DFT results

We ran r2SCAN meta-GGA on a (001)-oriented B2Nb5Si T2 phase surface and found that its vacuum work function is 4.49 eV.
We ran r2SCAN meta-GGA on FeMn4Sn3 in P-31m, no. 162 and found that its maximum on-site magnetic moment is 3.81 Bohr magnetons, its magnetisation μ0M is 1.39 T, its magnitude of the spin polarization at the Fermi level is 24 % and its E(lowest non-FM order) − E(FM) is 23 meV per magnetic atom.
We ran a search for surface states (r2SCAN) on Zn2Si2AsP3 in C2 (remark: may differ on a face or cut of like energy) and found that its theoretical surface electronic gap from a semilocal exchange-correlation functional is 0.90 eV.
We ran r2SCAN+U on ScCr(BO3)2 in R-3 and found that its V/N is 9.3 Å³ per atom.
When Hg4SSeTe2 in I-4, no. 82 is calculated with r2SCAN+rVV10, the theoretical density is 7.88 g/cc, the energy relative to competing phases is 27 meV/atom, the E_coh per atom is 1.90 eV atom⁻¹ and the electronic density of states at the Fermi level N(EF) is 0.01 per eV per atom.
We ran r2SCAN+rVV10 on GaNiZr in P-62m, no. 189 and found that its magnetic moment is 0.00 μB/atom.
We ran HSE06 hybrid DFT on K2MnO3 in Cmcm, no. 63 and found that its theoretical direct gap Eg^dir is 2.88 eV.
When Na3Sb3Sn in Cm, no. 8 is calculated with RPBE (remark: −0.63 eV on another face), the RPBE-calculated adsorption energy E_ads for OH is -0.90 eV.
When Mo5Nb2Ti5 in C2/m, no. 12 is calculated with r2SCAN meta-GGA, the theoretical energy band gap is 0.00 eV.
When Bi3NSr5 in I4/mcm, no. 140 is calculated with HSE06 with spin-orbit coupling, the HSE06 band-gap energy (SOC included) is 0.84 eV, the VB-edge spin splitting Δv from HSE06 is 0.000 meV, the linear-in-k spin-splitting parameter of the valence band edge from HSE06 is 0.00 eV Å, the Rashba character of the spin texture around the valence band maximum in HSE06 is 0.00 %, the HSE06 spin splitting at the conduction band minimum is 0.000 meV and the linear spin-splitting coefficient at the conduction band minimum (HSE06) is 0.00 eV Å.
When Mg5S4Se in I4/mmm, no. 139 is calculated with r2SCAN meta-GGA, the magnetic moment is 0.00 μB/atom.
When half-Heusler MgPdSb in F-43m is calculated with r2SCAN+rVV10, the G is 34 GPa and the Young's modulus E is 92 GPa.